{"formula": "monoclinic CoNiAl2", "sg": "P2_1", "case": "-1% strain applied along the [100] axis", "xc": "AM05", "computed energy gap [eV]": 0.00}